First-principles data

## Hf1 Nb3 Se8 in #65
MACE-MPA-0 (machine-learned potential) results
lowest optical phonon at the zone centre (negative if imaginary): 11.66 cm⁻¹

## Ca1 F2 in #225, +2% (001) biaxial strain, out-of-plane dimension fixed
DFT (PBE) results
lowest optical phonon at the zone centre (negative if imaginary): 207.2 cm⁻¹
mean electronic relative permittivity: 2.231
long-wavelength refractive index (mean over directions): 1.494
birefringence (extraordinary less ordinary index): -0.007
observed: Ca1 F2 (Fm-3m): size of the birefringence = 0.0025 (evaporated film, from columnar microstructure, optic axis normal to film); unstrained Ca1 F2 (Fm-3m): electronic permittivity = 2.04; unstrained Ca1 F2 (fluorite, Fm-3m): refractive index = 1.433 (at 589 nm)

## hexagonal diamond Si, +0.5% (101̄0) biaxial strain
DFT-LDA results
lowest optical phonon at the zone centre (negative if imaginary): 101.4 cm⁻¹

## CuPt-ordered GaAs₀.₅Sb₀.₅, lattice fixed to that of Al₂AsSb
PET-OMat-S (machine-learned potential) results
lowest optical phonon at the zone centre (negative if imaginary): 49.71 cm⁻¹

## Bi1 Pt1 Y1 in #216, under uniaxial strain of +0.8% in the [001] direction
MACE-MPA-0+D3(BJ) (machine-learned potential) results
lowest optical phonon at the zone centre (negative if imaginary): 119.6 cm⁻¹

## rock-salt TiC in #225, under uniaxial strain of +1% in the [001] direction
DFT (PBEsol) results
lowest optical phonon at the zone centre (negative if imaginary): 515.3 cm⁻¹

## rutile TiO2 in P42/mnm, +1.5% biaxial strain in the (001) plane, other dimensions held
DFT (PBE) results
lowest optical phonon at the zone centre (negative if imaginary): -148.8 cm⁻¹
mean electronic relative permittivity: 7.889
long-wavelength refractive index (mean over directions): 2.809
observed: unstrained TiO2 (rutile, P42/mnm): electronic permittivity = 7.33 (low temperature), refractive index = 2.76 (powder, pigment)

## wurtzite CdSe in P63mc
SevenNet-0 (machine-learned potential) results
lowest optical phonon at the zone centre (negative if imaginary): 35.38 cm⁻¹

## half-Heusler TiCoSb, [110] axis strained by +2.4%, remaining dimensions unchanged
DFT (r2SCAN) results
lowest optical phonon at the zone centre (negative if imaginary): 221.9 cm⁻¹
mean electronic relative permittivity: 18.77
long-wavelength refractive index (mean over directions): 4.332

## Mo1 Nb3 in #225
DFT (PBE) results
lowest optical phonon at the zone centre (negative if imaginary): 185.1 cm⁻¹

## ordered In₀.₅Ga₀.₅P₀.₅As₀.₅ in #160, +1% (0001) biaxial strain
DFT (PBE) results
lowest optical phonon at the zone centre (negative if imaginary): 56.42 cm⁻¹

## wurtzite AlP in #186, under uniaxial strain of +2% in the [11̄00] direction
BLYP results
lowest optical phonon at the zone centre (negative if imaginary): 112.7 cm⁻¹

## NbW3S4Se4 in Pm
GFN1-xTB (tight binding) results
lowest optical phonon at the zone centre (negative if imaginary): 19.37 cm⁻¹

## Hf2Au in I4/mmm, +3% biaxial strain in the (001) plane
revPBE results
lowest optical phonon at the zone centre (negative if imaginary): 81.55 cm⁻¹

## 2H-TaS2 in P63/mmc
PBE+D3(BJ) results
lowest optical phonon at the zone centre (negative if imaginary): 20.37 cm⁻¹

## Ba1 Cd2 P2 in #164, -0.8% (0001) biaxial strain
DFT (PBE) results
lowest optical phonon at the zone centre (negative if imaginary): 67.87 cm⁻¹

## Cl1 N1 Sr2 in #166, +1% (0001) biaxial strain
CHGNet 0.3.0+D3(BJ) (machine-learned potential) results
lowest optical phonon at the zone centre (negative if imaginary): 70.81 cm⁻¹

## C2 V1 Zr1 in #12
PET-OMat-S (machine-learned potential) results
lowest optical phonon at the zone centre (negative if imaginary): 109.3 cm⁻¹

## N7 Sc4 Y3 in #8
PET-OMAD-S (machine-learned potential) results
lowest optical phonon at the zone centre (negative if imaginary): 145.7 cm⁻¹

## Co1 Ni1 Ru2 in #187
PET-OMat-S (machine-learned potential) results
lowest optical phonon at the zone centre (negative if imaginary): 114.5 cm⁻¹

## ordered Hf₀.₅Zr₀.₂₅Ti₀.₂₅S₂ in #10, [010] axis strained by +4.5%, remaining dimensions unchanged
PBE+D3(BJ) results
lowest optical phonon at the zone centre (negative if imaginary): -69.44 cm⁻¹

## ordered Ge₀.₃Si₀.₇ in #160
Tersoff (force field) results
lowest optical phonon at the zone centre (negative if imaginary): 69.62 cm⁻¹

## L10 PtPd, -1.5% (001) biaxial strain, out-of-plane dimension fixed
rVV10 results
lowest optical phonon at the zone centre (negative if imaginary): 141.8 cm⁻¹

## ordered Cd₀.₅Hg₀.₅Se₀.₅Te₀.₅ in #156
MACE-MPA-0 (machine-learned potential) results
lowest optical phonon at the zone centre (negative if imaginary): 30.72 cm⁻¹

## ordered GeS₀.₅Se₀.₅ in #31
rev-vdW-DF2 results
lowest optical phonon at the zone centre (negative if imaginary): 34.99 cm⁻¹

## NbS2, sheet
DFT (PBE) results
lowest optical phonon at the zone centre (negative if imaginary): 206.9 cm⁻¹

## C1 Si1 in #194, at 8 GPa
rev-vdW-DF2 results
lowest optical phonon at the zone centre (negative if imaginary): 27.29 cm⁻¹

## Bi1 Sb1 Se2 Te1, two-dimensional crystal, under an in-plane biaxial strain of +2.25%
DFT (PBEsol) results
lowest optical phonon at the zone centre (negative if imaginary): 46.43 cm⁻¹

## RhCuAl2 in P4/mmm, on the lattice of NiCuAl2
MACE-MPA-0 (machine-learned potential) results
lowest optical phonon at the zone centre (negative if imaginary): 132.5 cm⁻¹

## Hf1 S2, two-dimensional crystal
PET-OMat-S+D3(BJ) (machine-learned potential) results
lowest optical phonon at the zone centre (negative if imaginary): 128.0 cm⁻¹

## ordered AlP₀.₅As₀.₂₅Sb₀.₂₅ in #111
DFT-LDA results
lowest optical phonon at the zone centre (negative if imaginary): 83.50 cm⁻¹

## Al2 Li1 Rh1 in #225, +2% (001) biaxial strain
DFT (PBEsol) results
lowest optical phonon at the zone centre (negative if imaginary): 202.9 cm⁻¹